We ran r2SCAN on a nanosheet of Mo2S2SeTe (+1.6% in-plane biaxial strain) and found that its hole effective mass (harmonic mean over directions) is 2.816 m_0, its energy relative to the unstrained structure is 6.620 meV per atom and its mean in-plane 2D stress (positive = tensile) is 2.173 N/m.
When CuAuPtSc [Pmmm, no. 47] is calculated with PBEsol, the density of states within about 0.2 eV of the Fermi energy is 0.657 states/eV per atom and the Fermi velocity averaged over the Fermi surface is 3.777 10⁵ m/s.
We ran HSE06+D3(BJ) on ZnCa2MgO4 [Pmm2, no. 25] (remark: doubtful: it includes the strain energy of another functional's geometry) and found that its formation energy per atom is -2.49 eV/atom.
When GaFeLa3S7 [P63, no. 173] (ferromagnetic) is calculated with HSE06 (remark: doubtful: the run may have ended in a false, metastable or unconverged electronic or spin state), the calculated lowest direct band-gap energy E_dir is 3.200 eV.